When W2ZnCuO8 (space group P1, no. 1) is calculated with r2SCAN+U, the compression modulus is 126 GPa. We ran r2SCAN+rVV10 on BiSn2Ba2 (space group P4/mbm, no. 127) and found that its compression modulus is 36 GPa. When TiMg3BaN4 (space group Cm, no. 8) is calculated with r2SCAN meta-GGA, the compression modulus is 114 GPa. When Li2ZrWO6 (space group R3) is calculated with DFT (PBEsol), the compression modulus is 116 GPa. When Ru3Co4 (space group I4/mmm, no. 139) is calculated with r2SCAN meta-GGA, the compression modulus is 207 GPa. We ran r2SCAN meta-GGA on TaLaNaKO5 (space group P4/nmm, no. 129) and found that its compression modulus is 80 GPa. We ran r2SCAN meta-GGA on Dy2BC (space group Cmcm) and found that its compression modulus is 120 GPa. When BaAlGe (space group P-6m2) is calculated with r2SCAN meta-GGA, the compression modulus is 48 GPa. We ran r2SCAN meta-GGA on LaMn2Ge2 (space group I4/mmm) and found that its compression modulus is 79 GPa. We ran r2SCAN meta-GGA on macedonite (lead titanium oxide) and found that its compression modulus is 73 GPa. Experiment gives it a bulk modulus of 82.4 GPa (tetragonal perovskite, 298 K, Birch-Murnaghan fit with K0' fixed at 4, high-pressure X-ray diffraction). We ran r2SCAN meta-GGA on HfLiON (space group I41md, no. 109) and found that its compression modulus is 160 GPa. We ran r2SCAN meta-GGA on Fe6BP (space group C2, no. 5) and found that its compression modulus is 184 GPa. When thorium dodecaboride (space group Fm-3m, no. 225) is calculated with r2SCAN meta-GGA, the compression modulus is 234 GPa. We ran r2SCAN meta-GGA on V2MoRu (space group F-43m) and found that its compression modulus is 225 GPa. We ran r2SCAN+rVV10 on bismuth oxyselenide (space group I4/mmm, no. 139) and found that its compression modulus is 91 GPa. We ran r2SCAN meta-GGA on UTlO3 (space group Pm-3m, no. 221) and found that its compression modulus is 148 GPa.